crystal & space group & case & functional & remark & result \\
\hline
reaction Cu(hfac)(cod)* → Cu(cyclo[CCH2CH2CHCHCH2CH2CH])(hfac)* + H* on Al-terminated θ-CuAl2(001) precovered with 15.9 Al per nm² & - & 1.83 nm² cell, cod: 1,5-cyclooctadiene, hfac: hexafluoroacetylacetonate & optB88-vdW//rev-vdW-DF2 & the same calculation in rev-vdW-DF2 missed its lab check on clean surfaces' barriers; the surface itself rearranges; the clean surface was searched harder than the layer; it binds differently on the clean surface & transition-state destabilisation relative to the clean surface, both energies referenced to the gas (positive = less stable) 0.35 eV \\
one Pb atom adsorbed on O-covered TiN(111) (1 ML O at the positions of the next N plane) & - & - & RPBE & the same calculation in r2SCAN+rVV10 missed its lab check on metal adatoms; an idealized termination & adatom adsorption energy, E$_{ads}$ = E(slab+atom) − E(slab) − E(atom) -2.125 eV \\
a-Ga-Zn-O (cation ratio Ga:Zn = 5:1) & - & Ga atom (neighbours O at 1.94, 1.95, 2.06 and 2.12 Å; H at 1.53 Å; nearest metal Ga at 3.06 Å; 1.53 Å from the defect) at an O vacancy holding two H (charge 0; as two H on metals; the missing O was bonded to 3 Ga; nearest metals Ga at 1.9 Å, Ga at 2.1 Å, Ga at 2.6 Å, Ga at 3.0 Å and Ga at 3.4 Å) & DFT (r2SCAN) & not checked against measurements; a learned potential made the glass; with the core hole its sign may differ & ΔE$_B$(Ga 1s, initial state) with respect to the pristine-film Ga average -0.40 eV; Ga 1s BE shift (initial state only, same atom, defective minus pristine) -0.63 eV \\
isolated manganese adatom on the (110) surface of copper subjected to 1.5% tensile biaxial strain & - & - & r2SCAN+rVV10 & - & shortest distance to an Cu atom at the most stable adsorption site 2.46 Å; vertical adatom height in the most favourable adsorption site, referenced to the clean surface's outermost atom 1.27 Å; Bader charge in the most favourable adsorption site 0.59 e; adatom local spin magnetic moment, magnitude, by Hirshfeld analysis at the energetically most favorable site 4.67 μ_B \\
ordered In$_{0.25}$Al$_{0.75}$P & P$\bar{4}$3m & interstitial carbon, chemically ordered alloy & r2SCAN with HSE06 band edges & a lower state may be missing & lowest stable defect charge state -1 e \\
1st intermediate of aq. Ga-As cleavage by HBr (GaCl$_2$(H$_2$O)-AsH$_2$, cluster model for GaAs) & - & 3 further explicit waters, etchant at 1 mol/L, its parts already together, a path on which the metal first binds the new group; at this point: with the bond whole and a new group other than water on the metal & ωB97M-V/SMD//B3LYP-D4 & - & Ga-As Wiberg bond order (bond to the leaving group) 0.94; q$_{IAO}$(central Ga) 0.55 e; IAO partial charge of the leaving arsenic atom -0.09 e; Wiberg bond order (WBO) of the new gallium–bromine bond 0.82 \\
CH$_3$OH(ads) → CH$_2$OH(ads) + H(ads) on Ru(0001) at a CH$_3$ precoverage of 5.9 nm⁻² & - & lateral cell area: 1.02 nm² & optB88-vdW//rev-vdW-DF2 & not checked against measurements & reaction energy for separately adsorbed reactants and products -0.23 eV \\
MgO (magnesium monoxide) & Fm$\bar{3}$m & interstitial boron, net charge +3 e & PBEsol (partly with r2SCAN force constants) + T-matrix & not checked against measurements; the defect's scattering is probably a little low; a charged defect's resonance can depend on the cell's size & lowest phonon resonance frequency (sharp or broad resonance) in the scattering phase shifts 4.8 THz \\
a-InGaZnO (In:Ga:Zn = 1:1:4) & - & Zn atom (bonded to 4 O at 1.93 to 1.98 Å), melt-quench model no. 6, without defects & LAK on r2SCAN geometries & such values missed their lab check; a learned potential made the glass & ⁶⁷Zn NMR quadrupolar coupling parameter C_Q 11.8 MHz \\
monoclinic hafnium(IV) oxide & - & niobium–vacancy defect pair (Nb$_\text{Hf}$–V$_\text{O}$), charge -1, spin 1, on the O site with 4 Hf at a mean 2.20 Å, about C1 symmetry, nucleus: Hf with 7 O at 2.04 to 2.28 Å, 3.32 Å from the atom with the most spin & hybrid DFT (HSE06) & hardly checked against measurements for such a metal; the isotropic part lacks core polarization & Hf-177 isotropic HFCC 5.12 MHz; axial part (A∥ − A$_{iso}$)/2 of the ¹⁷⁷Hf hyperfine tensor -0.19 MHz \\
clean rutile GeO$_2$(110) & - & ordered monolayer of the amine C10H6F17N (R-NH2 → RNH2*, R = 1H,1H,2H,2H-perfluorodecyl), 3.74 molecules/nm², 2 per cell & BEEF-vdW on rev-vdW-DF2 geometries & not checked against measurements; sensitive to the slab's thickness & ΔE$_{rxn}$ per molecule (vs uncoated surface + gas, negative if favourable) -1.85 eV \\
reaction Ni(Me-amd)2(g) + 2 SiH(CH3)3(g) → Ni(s) + 2 [CH3][N]1[SiH]2[N]([CH3])[C]12[CH3](g) + 3 C2H6(g) & - & Me-amd: N,N'-dimethylacetamidinate & rev-vdW-DF2 & this method missed its lab check, putting depositions too far uphill & reaction energy from total electronic energies 1.07 eV; free energy change of the reaction at 200 °C, 1 bar of each gas -0.19 eV; free energy change of the reaction at 300 °C, 1 bar of each gas -0.46 eV; free energy change of the reaction at 400 °C, 1 bar of each gas -0.72 eV \\
reaction Hf(CH3O)(MeCp)2(NH2)* → Hf(CH3O)(MeCp)2(NH)* + H* on Hf/N-terminated HfN(100) & - & - & RPBE//rev-vdW-DF2 & - & energy barrier for the surface reaction from the adsorbed initial state 1.36 eV \\
amorphous InGaZnO$_4$ with 6.9 OH/nm² & - & reaction O-H* + O-Zr(NEtMe)3* → (O)2Zr(NEtMe)2* + HNEtMe (later ligand exchange; following O-H* + Zr(NEtMe)4 → O-Zr(NEtMe)3* + HNEtMe; the grafted Zr is bonded to one O and one OH of the surface), lateral cell area of 1.16 nm² & r2SCAN+rVV10 & this method missed its lab check on barriers; a higher saddle may lie on the way; may be largely strain; one patch of a glass that a learned potential made; other bonds change too; the forward barrier counts from a state in which a bond has already changed; the saddle covers only a later part of the step; the saddle covers only part of the step; the saddle may be that of another motion & reverse activation energy from the adsorbed products 0.87 eV \\
near-interface O vacancy with 2 N substituted for 2 O beside it, for amorphous Al$_2$O$_3$ on amorphous InGaZn$_4$O$_7$ & - & in the amorphous Al$_2$O$_3$, 0.1 Å away from interface 1 & hybrid DFT (HSE06) & one site in one model; a metastable level; involves a charge at which two N have bonded as N2 or its anion; the defect moves or rebonds away from this site; includes a wider rearrangement of the stack; this method missed its lab check & +3/+2 CTL referenced to the VBM of amorphous InGaZn$_4$O$_7$ 1.99 eV \\
β-gallium sesquioxide & C2/m & fluorine–iron defect pair (F$_\text{O}$–Fe$_\text{Ga}$), charge 0, spin 2, on the O site with 3 Ga at a mean 1.91 Å and the Ga site with 6 O at a mean 2.00 Å, about C1 symmetry, nucleus: O with 2 Ga at 1.80 to 1.90 Å and 1 Fe at 2.06 Å, 2.06 Å from the atom with the most spin & hybrid DFT (HSE06) & - & isotropic hyperfine interaction with the oxygen-17 nucleus -11.4 MHz; ¹⁷O anisotropic hfi parameter (A∥ − a)/2 -1.77 MHz; ¹⁷O NQCC -4.48 MHz; η$_{EFG}$ 0.80; Voronoi spin population of the atom 0.047 electrons; spin-up minus spin-down s occupation in the atom's PAW sphere 0.005 electrons \\